Simulation summary

## gaseous PtF⁺, triplet, cation of: platinum monofluoride
ωB97M-V//ωB97X-D3(BJ) results
remark: the singlet is spin-contaminated, so the true gap may differ much; a ground state's spin is unsure
electronic energy of the singlet relative to the triplet: 0.10 eV

## gaseous IrCp(NH3), name: ammine(cyclopentadienyl)iridium
ωB97M-V//ωB97X-D3(BJ) results
remark: the singlet is spin-contaminated, so the true gap is probably about twice this
electronic energy of the singlet relative to the triplet: 0.26 eV

## gaseous MoMe5⁻, triplet, anion of: pentamethylmolybdenum
r²SCAN-D4//ωB97X-D3(BJ) results
remark: the singlet is spin-contaminated, so the true gap is probably about twice this
electronic energy of the singlet relative to the triplet: 0.46 eV

## gaseous Ta(NEtMe)2⁺, triplet, rearranged, cation of: bis(ethylmethylamido)tantalum
ωB97M-V//ωB97X-D3(BJ) results
remark: the singlet is spin-contaminated, so the true gap may differ much; a ground state's spin is unsure
electronic energy of the singlet relative to the triplet: 0.00 eV

## gaseous Ti(NEtMe)⁺, triplet, rearranged, cation of: (ethylmethylamido)titanium
PBE0-D3(BJ)//ωB97X-D3(BJ) results
remark: the singlet is spin-contaminated, so the true gap is probably about twice this
electronic energy of the singlet relative to the triplet: 0.40 eV

## gaseous Rh(PMe3)⁺, triplet, cation of: (trimethylphosphine)rhodium
PBE0-D3(BJ)//ωB97X-D3(BJ) results
remark: the singlet is spin-contaminated, so the true gap may differ much
electronic energy of the singlet relative to the triplet: 0.20 eV

## gaseous RhI2⁻, triplet, anion of: rhodium diiodide
ωB97M-V//ωB97X-D3(BJ) results
remark: the singlet is spin-contaminated, so the true gap is probably about twice this
electronic energy of the singlet relative to the triplet: 0.39 eV

## gaseous WSF⁺, triplet, cation of: fluorosulfidotungsten
ωB97M-V//ωB97X-D3(BJ) results
remark: the singlet is spin-contaminated, so the true gap is probably about twice this
electronic energy of the singlet relative to the triplet: 0.26 eV

## gaseous SeO, name: selenium monoxide
ωB97M-V//ωB97X-D3(BJ) results
remark: the singlet is spin-contaminated, so the true gap is probably about twice this
electronic energy of the singlet relative to the triplet: 0.32 eV

## gaseous WO(OH)⁺, triplet, cation of: hydroxooxotungsten
ωB97M-V//ωB97X-D3(BJ) results
remark: the singlet is spin-contaminated, so the true gap is probably about twice this
electronic energy of the singlet relative to the triplet: 0.19 eV

## gaseous Rh(O2CH), name: (formato)rhodium
r²SCAN-D4//ωB97X-D3(BJ) results
remark: the singlet is spin-contaminated, so the true gap may differ much
electronic energy of the singlet relative to the triplet: 0.39 eV

## gaseous Ir(NMe2), name: (dimethylamido)iridium
r²SCAN-D4//ωB97X-D3(BJ) results
remark: the singlet is spin-contaminated, so the true gap is probably about twice this
electronic energy of the singlet relative to the triplet: 0.18 eV

## gaseous PtBr2, name: platinum dibromide
r²SCAN-D4//ωB97X-D3(BJ) results
remark: the singlet is spin-contaminated, so the true gap is probably about twice this
electronic energy of the singlet relative to the triplet: 0.22 eV

## gaseous MoCl2(OMe)⁺, triplet, cation of: dichloro(methoxo)molybdenum
ωB97M-V//ωB97X-D3(BJ) results
remark: the singlet is spin-contaminated, so the true gap is probably about twice this
electronic energy of the singlet relative to the triplet: 0.24 eV

## gaseous MoCpBr2⁻, triplet, anion of: dibromo(cyclopentadienyl)molybdenum
r²SCAN-D4//ωB97X-D3(BJ) results
remark: the singlet is spin-contaminated, so the true gap may differ much
electronic energy of the singlet relative to the triplet: 0.36 eV

## gaseous CrO2F⁻, triplet, anion of: fluorodioxochromium
PBE0-D3(BJ)//ωB97X-D3(BJ) results
remark: the singlet is spin-contaminated, so the true gap may differ much
electronic energy of the singlet relative to the triplet: 0.32 eV

## gaseous WF2(NH2)⁺, triplet, cation of: amidodifluorotungsten
PBE0-D3(BJ)//ωB97X-D3(BJ) results
remark: the singlet is spin-contaminated, so the true gap may differ much; a ground state's spin is unsure
electronic energy of the singlet relative to the triplet: 0.12 eV

## gaseous Mo(OH)3⁻, triplet, anion of: trihydroxomolybdenum
B2GP-PLYP-D3(BJ)//ωB97X-D3(BJ) results
remark: the singlet is spin-contaminated, so the true gap is probably about twice this; spin-contaminated
electronic energy of the singlet relative to the triplet: 0.36 eV

## gaseous V(NMe2)2⁺, triplet, cation of: bis(dimethylamido)vanadium
B2GP-PLYP-D3(BJ)//ωB97X-D3(BJ) results
remark: the singlet is spin-contaminated, so the true gap is probably about twice this; spin-contaminated
electronic energy of the singlet relative to the triplet: 0.49 eV

## gaseous BiS⁻, triplet, anion of: bismuth monosulfide
r²SCAN-D4//ωB97X-D3(BJ) results
remark: the singlet is spin-contaminated, so the true gap is probably about twice this
electronic energy of the singlet relative to the triplet: 0.21 eV

## gaseous CI⁻, triplet, anion of: iodomethylidyne radical
r²SCAN-D4//ωB97X-D3(BJ) results
remark: the singlet is spin-contaminated, so the true gap is probably about twice this
electronic energy of the singlet relative to the triplet: 0.34 eV

## gaseous Ru(Me-amd)(CO)⁻, triplet, anion of: carbonyl(N,N'-dimethylacetamidinato)ruthenium
r²SCAN-D4//ωB97X-D3(BJ) results
remark: the singlet is spin-contaminated, so the true gap may differ much
electronic energy of the singlet relative to the triplet: 0.14 eV

## gaseous RuH2, name: ruthenium dihydride
r²SCAN-D4//ωB97X-D3(BJ) results
remark: the singlet is spin-contaminated, so the true gap is probably about twice this
electronic energy of the singlet relative to the triplet: 0.33 eV

## gaseous Mo(OH)4, name: tetrahydroxomolybdenum
B2GP-PLYP-D3(BJ)//ωB97X-D3(BJ) results
remark: the singlet is spin-contaminated, so the true gap may differ much
electronic energy of the singlet relative to the triplet: 0.32 eV